First-principles data

Q: What does r2SCAN meta-GGA give for Ca5Si3 (calcium silicide) [P63/mcm, No. 193]?
A: The D_calc is 2.13 g/cm³, the E_compound − E_competing phases is 124 meV atom⁻¹, the energy of cohesion is 3.49 eV per atom and the total DOS at the Fermi energy is 0.59 per eV per atom.
In the lab, Ca5Si3 (Cr5B3 type, I4/mcm) shows a density of 2.22 g/cm³ (single crystal, X-ray density).

Q: What does r2SCAN meta-GGA give for Zn2SCl2 [I-4m2]?
A: The D_calc is 3.37 g/cm³ and the E_compound − E_competing phases is 4 meV atom⁻¹.

Q: What does r2SCAN meta-GGA give for chalcopyrite copper gallium disulfide [I-42d, No. 122]?
A: The D_calc is 4.41 g/cm³, the E_compound − E_competing phases is -69 meV atom⁻¹ and the energy of cohesion is 3.86 eV per atom.
Experiment gives it a density of 4.35 g/cm³ (gallite, calculated from X-ray cell).

Task: estimate the r2SCAN meta-GGA result for Ti24Ge5N21 [P3m1].
Answer: D_calc 5.66 g/cm³, E_compound − E_competing phases 26 meV atom⁻¹, energy of cohesion 6.34 eV per atom and total DOS at the Fermi energy 0.39 per eV per atom

Task: estimate the r2SCAN meta-GGA result for LaTiSbO6 [P2/m, No. 10].
Answer: D_calc 5.47 g/cm³, E_compound − E_competing phases -20 meV atom⁻¹ and energy of cohesion 5.98 eV per atom

Q: What does r2SCAN meta-GGA give for MgNb2O4 (magnesium niobium oxide) [Pnnm, No. 58]?
A: The D_calc is 5.83 g/cm³, the E_compound − E_competing phases is -10 meV atom⁻¹ and the energy of cohesion is 6.46 eV per atom.

Task: estimate the rev-vdW-DF2 result for La6GaTe5 (lanthanum gallium telluride) [P-3m1, No. 164].
Answer: D_calc 6.45 g/cm³, E_compound − E_competing phases 45 meV atom⁻¹ and total DOS at the Fermi energy 0.87 per eV per atom

Q: What does r2SCAN meta-GGA give for AgGeSiP3 [Cm, No. 8]?
A: The D_calc is 4.15 g/cm³, the E_compound − E_competing phases is 22 meV atom⁻¹ and the energy of cohesion is 3.68 eV per atom.